DFT results

## Cu₂NiSe₄Sn (space group #5)
r2SCAN meta-GGA results
average QTAIM charge of Cu: 0.43 e
average QTAIM charge of Ni: 0.58 e
average QTAIM charge of Sn: 1.18 e
average QTAIM charge of Se: -0.66 e

## As₄BaNi₈ (space group #87)
r2SCAN meta-GGA results
zz component of the Ba electric-field-gradient tensor in its principal axis system: 11.2 ×10²¹ V/m²
asymmetry parameter η of the Ba EFG tensor: 0.00
unsigned quadrupole coupling constant (QCC) of Ba: 63.7 MHz
maximum barium nuclear quadrupole resonance (NQR) frequency: 31.9 MHz
zz component of the As electric-field-gradient tensor in its principal axis system: -4.81 ×10²¹ V/m²
asymmetry parameter η of the As EFG tensor: 0.89

## I₆K₃O₁₈Tl (space group #2)
r2SCAN meta-GGA results
E_hull: 0.0 meV per atom
atomization energy per atom: 3.00 eV/atom
theoretical density: 4.77 g/cm^3
ΔHf (incl. SOC): -0.718 eV/atom

## SrAgAuAl2 (space group Imm2)
r2SCAN meta-GGA results
remark: metallic, and in good metals electrons carry most of the heat
Pugh's ratio B/G: 3.28
longitudinal sound velocity: 3.82 km s⁻¹
transverse speed of sound: 1.78 km s⁻¹
vm: 2.00 km s⁻¹
ΘD: 212 K
minimal lattice thermal conductivity (k_min): 0.52 W m-1 K-1

## CoGaNiSc₂ (space group #44)
r2SCAN meta-GGA results
Ga 4s PDOS per atom integrated over occupied states: 1.3
mean energy of the filled gallium 4s states measured from the Fermi level: -7.13 eV
Ga 4p PDOS per atom integrated over occupied states: 2.7
mean energy of the filled gallium 4p states measured from the Fermi level: -2.98 eV

## Ca3Cu2O5 (space group Immm)
r2SCAN meta-GGA results
pressure derivative of the band gap: -0.5 meV/GPa
calculated band gap volume deformation potential: 0.07 eV
calculated logarithmic volume derivative of the minimum direct bandgap: -0.13 eV
slope of ln(magnetic moment) vs. ln(volume): 0.22
bulk modulus B: 123 GPa

## AgBiO3 (space group C2/m)
r2SCAN meta-GGA results
Ag 4d PDOS at EF (states/eV/Ag atom): 0.22
Bi 6s PDOS at EF (states/eV/Bi atom): 0.003
Bi 6p PDOS at EF (states/eV/Bi atom): 0.001
O 2p PDOS at EF (states/eV/O atom): 0.046

## ErPdGe (space group Imm2)
r2SCAN meta-GGA results
Er 5d PDOS at EF (states/eV/Er atom): 0.40
Pd 4d PDOS at EF (states/eV/Pd atom): 0.20
Ge 4s PDOS at EF (states/eV/Ge atom): 0.015
Ge 4p PDOS at EF (states/eV/Ge atom): 0.37

## BaBiLaNiO₆ (space group #1)
r2SCAN+U results
E_f: -2.25 eV/atom

## Cs₂Cu₂Se₄Th (space group #12)
r2SCAN+rVV10 results
conduction-band effective mass: 0.77 m0

## CoDy₂O₁₄S₂Te₂ (space group #2)
r2SCAN+U results
Pugh's ratio B/G: 1.65
longitudinal sound velocity: 4.11 km s⁻¹
transverse speed of sound: 2.38 km s⁻¹
vm: 2.64 km s⁻¹
ΘD: 330 K
minimal lattice thermal conductivity (k_min): 0.87 W m-1 K-1

## Ni2Mn3Fe(PO4)6 (space group P1)
r2SCAN+U results
zz component of the Fe electric-field-gradient tensor in its principal axis system: 1.91 ×10²¹ V/m²
asymmetry parameter η of the Fe EFG tensor: 0.72

## Pd₄PtSc₅ (space group #123)
r2SCAN meta-GGA results
atomic volume: 17.9 Å3/atom

## PuRuB4 (space group Cmmm)
r2SCAN meta-GGA results
ωp: 1.71 eV
Fermi-surface rms average of vF: 1.77 ×10⁵ m/s
ρλ: 36.5 ×10⁻¹⁶ Ω m²
min. plasma freq.: 1.25 eV
largest intraband plasma frequency: 1.91 eV
ρλ product along the best axis: 23.2 ×10⁻¹⁶ Ω m²

## AgF₆HfNa (space group #163)
r2SCAN meta-GGA results
average QTAIM charge of Na: 0.91 e
average QTAIM charge of Ag: 0.84 e
average QTAIM charge of Hf: 2.89 e
average QTAIM charge of F: -0.77 e

## NbCrRu (space group Amm2)
r2SCAN meta-GGA results
max. atomic-sphere spin moment ms: 1.66 Bohr magnetons

## Lu₃NiRh₂ (space group #123)
r2SCAN meta-GGA results
E_f: -0.81 eV/atom

## NaCd2CrF8 (space group Cmmm)
r2SCAN+U results
Cr magnetic moment: 2.42 Bohr magnetons

## ClFPb (space group #62)
r2SCAN shifted to the HSE06 gap results
static index of refraction (electronic only): 2.04
high-frequency dielectric constant: 4.16
RI at 589 nm: 2.10
long-wavelength birefringence: 0.029
Δn(589 nm): 0.029
Abbe value: 26
measured: ClFPb (matlockite, P4/nmm): refractive index 2.1 (at 589 nm)

## Ti6BN3 (space group P21/m)
r2SCAN meta-GGA results
average QTAIM atomic volume of Ti: 10.7 Å^3
average QTAIM atomic volume of B: 14.8 Å^3
average QTAIM atomic volume of N: 11.6 Å^3

## AlCoNbRu (space group #216)
r2SCAN meta-GGA results
remark: metallic, and in good metals electrons carry most of the heat
Pugh's ratio B/G: 2.19
longitudinal sound velocity: 6.45 km s⁻¹
transverse speed of sound: 3.44 km s⁻¹
vm: 3.84 km s⁻¹
ΘD: 475 K
minimal lattice thermal conductivity (k_min): 1.3 W m-1 K-1

## BaLa₃S₄ (space group #194)
r2SCAN+rVV10 results
density of states at the Fermi level: 0.48 per eV per atom

## BrCdHSe (space group #12)
r2SCAN+rVV10 results
average QTAIM charge of Cd: 0.91 e
average QTAIM charge of H: -0.07 e
average QTAIM charge of Se: -0.27 e
average QTAIM charge of Br: -0.57 e

## CScSeY (space group #186)
HSE06 hybrid DFT results
calculated minimum direct band gap: 1.22 eV
calculated energy gap including spin-orbit interaction: 0.25 eV
calculated lowest direct energy gap with spin–orbit effects: 1.22 eV